Calculated properties

pristine Mo(110), surface Mo atom (bonded to 10 Mo, and to Al of the adsorbate; level with the adsorbate-free surface's top heavy atom; one of 2 alike) beside the adsorbed product of the step AlMe2* → AlMe* + Me* (earlier: AlMe3 monomer dissociates at its bond to Me), at a coverage of 0.89/nm² | r²SCAN ΔSCF on r²SCAN+rVV10 geometries (remark: its lab check passed, but had no case like this; the product may have lower forms) | BE(Mo 3d5/2) relative to the Fermi edge with single-line experimental calibration: 227.53 eV | ΔEB(Mo 3d5/2) relative to the substrate line: -0.37 eV | Mo 3d5/2 CLS in the initial-state approximation, relative to the substrate peak: -0.33 eV | final-state term of ΔEB(Mo 3d5/2) relative to the substrate peak: -0.04 eV